Calculated properties

When BiSBr in C2/m is calculated with derived from G0W0 from r²SCAN (with r²SCAN's spin-orbit coupling added), the calculated G0W0+SOC band-gap mismatch relative to a target of 2.3 eV is 0.32 eV.
We ran derived from G0W0 from r²SCAN (with r²SCAN's spin-orbit coupling added) on ilmenite-type SnTiO3 and found that its calculated G0W0+SOC band-gap mismatch relative to a target of 2.3 eV is 0.55 eV.